{"formula": "polar orthorhombic HfO2", "sg": "Pca2_1", "case": "oxygen divacancy (Va_O–Va_O), charge +1, spin 1/2, on the O site with 3 Hf at a mean 2.10 Å and the O site with 4 Hf at a mean 2.18 Å, about C1 symmetry, nucleus: Hf with 6 O at 2.10 to 2.21 Å, with the most spin", "xc": "HSE06 hybrid DFT", "remark": "hardly checked against measurements for such a metal; the electron may be partly the host's own; the orbital term is left out, and may be large; the isotropic part lacks core polarization", "hafnium-177 hyperfine interaction tensor eigenvalue closest to zero [MHz]": 153, "intermediate-magnitude principal value of the ¹⁷⁷Hf hyperfine tensor [MHz]": 155, "largest-magnitude principal value of the ¹⁷⁷Hf hyperfine tensor [MHz]": 189}